Computed values

Mn impurity at the Σ9 (114)[1$\bar{1}$0] symmetric tilt grain boundary in face-centered cubic Rh (substituting for Rh on the boundary plane, one solute atom per 1.23 nm²) was studied in r2SCAN (remark: this method missed its lab check), where its solute binding energy relative to a substitutional site in bulk Rh, negative if bound equals -0.13 eV.

Within ωB97M-V//r²SCAN+rVV10, the reaction N-H* + Ru(tmm)(CO)3 → N-Ru(CO)3(tmm·H)* (Ru(tmm)(CO)3 = tricarbonyl(trimethylenemethane)ruthenium) on amorphous Si3N4 with 4.3 F and 4.3 NH per nm² (1.16 nm² cell) (remark: not checked against measurements; its edge-sharing tetrahedra may be unusually reactive; one patch of a glass that a learned potential made; the slab has a lower form) is found to have a ΔE$_{rxn}$ (separated reactants → adsorbed products) of -0.49 eV.

Within r²SCAN on r²SCAN+rVV10 geometries, a C atom (in a molecule with no bond to the surface; bonded to O and 2 C; one of 2 alike) of intact adsorbed acetylacetone (enol) on SiO$_{2}$(101) (α-cristobalite, single SiOH: 4.9 nm⁻²) (surface coverage 0.61 nm⁻²) is found to have an initial-state Bader charge of C (no core hole) of 0.78 e, a Bader charge on core-ionised C, counting the hole's positive charge of -0.32 e and a gain in QTAIM electron population of the adsorbate due to the core hole (exaggerates the charge transfer) of 0.08.

Within r2SCAN, an extra molybdenum atom in H-free silicon oxycarbide glass containing 9% C (electron chemical potential at midgap) (remark: not checked against measurements; the glass is a bond-switching model; no lower charge was tried) is found to have a thermodynamically stable charge state of 0.00 e.